First-principles data

- hydroxylated (-111) face of monoclinic-phase HfO2 with singly coordinated OH at 2.3 nm⁻² and bridging OH at 2.3 nm⁻², band of the wag of CH2 bonded to C and Si (mixed with the rock of CH3 bonded to C; one mode per cell) at the reacting site after the step O-H* + Si(nPr)Cl3 → O-Si(nPr)Cl2* + HCl, slab model with a cell area of 1.3 nm²: DFT-PBEsol (remark: not checked against measurements; the product may have lower forms; rough, from few k-points) sum of the two in-plane components of the infrared intensity per cell 2.5 km/mol
- Q³ α-cristobalite SiO2(101) surface (4.9 SiOH nm⁻²), band of the Si-O stretch of OH bonded to Si (mixed with the bend of OH bonded to Si; motion of the slab's own bonds; one mode per cell) at the reacting site before the step Hf-O-H* + Hf(NMe2)4 → Hf-O-Hf(NMe2)3* + HNMe2 (earlier: HfCl4 binds at O-H and loses Cl as HCl, then H2O replaces the grafted group's Cl with OH, releasing HCl (three times)), slab model with a cell area of 1.6 nm²: DFT-PBEsol (remark: not checked against measurements) infrared band strength per cell for out-of-plane polarisation 35 km/mol
- clean Mo(110), band of the in-plane vibration of H bonded to three Mo (mixed with the up-and-down vibration of H bonded to three Mo; the 3rd highest in wavenumber of 3 such; 2 modes per cell) at the reacting site after the step SiH3* → SiH2* + H* (earlier: SiH4 dissociates at its bond to H), slab model with a cell area of 1.1 nm²: rev-vdW-DF2 (remark: not checked against measurements; the product may have lower forms) infrared band strength per cell for out-of-plane polarisation 0.2 km/mol
- (0001)-oriented β-Si3N4 with 6.0 NH2 and 6.0 NH surface species per nm², band of the antisymmetric N-H stretch of weakly hydrogen-bonded NH2 bonded to Si (one mode per cell) at the reacting site before the step N-H* + B2H6 → N-B2H5* + H2, slab model with a cell area of 1.5 nm²: r2SCAN+rVV10 (remark: not checked against measurements) infrared band strength per cell for out-of-plane polarisation 3.7 km/mol